Computed values

r2SCAN gives hexagonal CrRh₃ in P6₃/mmc a density ρ of 11.03 g/cm3, an average nearest-neighbor distance ⟨d_NN⟩ of 2.647 Å, a unit-cell edge length a of 5.407 Å, a cell length c of 4.289 Å and an average distance from the Cr site to its 12 nearest neighbors of 2.675 Å.
r2SCAN gives rhombohedral InGa₆N₇ in R3m a density ρ of 6.268 g/cm3, an average nearest-neighbor distance ⟨d_NN⟩ of 1.952 Å, a unit-cell edge length a of 3.227 Å, a cell length c of 55.65 Å and an average distance from the N site to its 4 nearest neighbors of 1.981 Å.
PBEsol gives tetragonal TiPd₂Zn in I4/mmm a density ρ of 9.498 g/cm3, an average nearest-neighbor distance ⟨d_NN⟩ of 2.700 Å, a unit-cell edge length a of 3.916 Å, a cell length c of 7.434 Å and an average distance from the Ti site to its 12 nearest neighbors of 2.723 Å.
r2SCAN+rVV10 gives GeHgSe2 in R3m a density ρ of 6.782 g/cm3, an average nearest-neighbor distance ⟨d_NN⟩ of 2.589 Å, a unit-cell edge length a of 3.981 Å, a cell length c of 23.07 Å and an average distance from the Ge site to its 4 nearest neighbors of 2.595 Å.